Compound; Space group; System; Method; Remark; Magnetic moment per atom [μ_B/atom]
tetragonal AgEuSeF; P4/nmm, #129; +3% uniaxial strain along [110], other dimensions held; SOGGA; -; 1.7
hexagonal intermetallic YNi3Mn2; P6/mmm, #191; -; DFT-HSE06; -; 1.6
rhombohedral LiFeF6 (lithium iron fluoride); R-3, #148; +5.4% shear strain between [0001] and [11-20]; LDA+U; doubtful: it relaxed to a cell whose proportions differ from the given one's by over 8%; 0.4
orthorhombic CuGeO3; Pmma; -1.5% uniaxial strain along [010], other dimensions held; HSE06+D3(BJ); not the ground state; 0.2
NiIrCo2; F222; -; DFT (LDA); -; 0.9
orthorhombic intermetallic MnFe2Ga3; Cmmm, #65; -; DFT-PBEsol; -; 0.9
tetragonal Cu2InFeSe4 (copper indium iron selenide); I-42m, #121; -; DFT (LDA); -; 0.5
orthorhombic intermetallic WRuCoNi; Pmmm, #47; +2% biaxial strain in the (001) plane; OFR2; -; 0.2
defect chalcopyrite manganese thiogallate; -; -; AM05; -; 0.7
cubic intermetallic MnRh2Ga; Fm-3m, #225; -; PBEsol+SOC; -; 1.0
tetragonal intermetallic FeMn4; I4/m, #87; on the lattice of FeNi4; DFT-PBEsol; -; 0.1
hexagonal TiAs (titanium arsenide); P-6m2, #187; -3% biaxial strain in the (0001) plane, other dimensions held; HSE12s; -; 0.5